First-principles data

Crystal, Space group, Case, Functional, Remark, Volume [Å3/atom]
PbHg2SeTe2, P3m1, at 2 GPa, vdW-DF3-opt2, -, 35
Ca3ZnO, Pm-3m, -, GGA-PBEsol, -, 22
Ni2GaS3, Cc, -, GGA-PBEsol, -, 17
Hf2ZrVN4, Pmmm, at 3 GPa, GGA-PBEsol, "doubtful: the run may have ended in a false, metastable or unconverged electronic or spin state", 11
ZrNb2Mn, P4/mmm, +1.5% uniaxial strain along [110], r²SCAN, -, 17
V2ZrCo3, P4/mmm, -, MACE-MPA-0 (machine-learned potential), -, 13
YbRh3B2, P6/mmm, -, SG4, -, 13
Ag8Sn, I4/mmm, -, r²SCAN, -, 18
LaAgIn5, P4/mmm, -2.25% biaxial strain in the (001) plane, PET-MAD-S 1.6 (machine-learned potential), -, 25
PtAuPb2, P-3m1, -, WC, -, 23
ordered Mg0.5Cd0.5GeAs2, C2, I-4 order, GGA-PBEsol, -, 25
CaSF, C2/m, -, HSE, -, 19
LiTiPb2O6, R3, +1.5% uniaxial strain along [1-100], r²SCAN, -, 13
ordered BaAl0.5Ga0.5SnH, P3m1, +2.25% uniaxial strain along [0001], GGA-PBEsol, -, 24
Fe5Al3, Im-3m, +2% biaxial strain in the (001) plane, GGA-PBEsol, -, 11
CoVO4, P2/c, -, GGA-PBEsol, -, 9